First-principles data

* clinoenstatite-type MgGeO$_3$, Mg on the Ge site (Mg$_{\mathrm{Ge}}$): r²SCAN with HSE06 band edges full width at half maximum of the emission band at 300 K for hole capture at charge -2 0.62 eV
* tetragonal K$_2$UO$_4$ in I4/mmm, small electron polaron: r²SCAN self-trapping energy 0.76 eV, trap level below the conduction band edge 1.54 eV, energy cost of the lattice distortion 0.78 eV, migration barrier 0.23 eV
* 6H-perovskite Ba$_3$BiRu$_2$O$_9$, (001) surface, terminated by half a layer of Bi, with O beneath: r²SCAN local magnetic moment of the topmost Ru atoms 1.13 μ_B
* La3CuSiS7 in P63, F on S's site, site 6c at 0.12 0.59 0.28: r²SCAN with HSE06 band edges (−/+) thermodynamic transition level above the valence band edge 2.27 eV, (−/+) thermodynamic transition level below the conduction band edge 0.40 eV
* rhombohedral K$_3$(CO$_3$)F in R$\bar{3}$c, (10$\bar{1}$4) surface, K-terminated, with O beneath: r²SCAN surface energy γ 0.32 J/m^2
* Ag$_{0.254}$Cu$_{0.746}$ in Fm$\bar{3}$m, random solid solution: r²SCAN mean nearest-neighbour Cu–Cu distance 2.60 Å, average copper–silver nearest-neighbour (NN) separation 2.68 Å, mean nearest-neighbour Ag–Ag distance 2.75 Å
* orthorhombic NdZn$_2$ in Imma, (101) surface, terminated by 2 Zn, with Nd beneath: r²SCAN surface energy γ 1.32 J/m^2
* SrS, Schottky pair, rock-salt: RPA+ on HSE06's orbitals (remark: not checked against measurements) formation energy for non-interacting defects with full formal charges 5.83 eV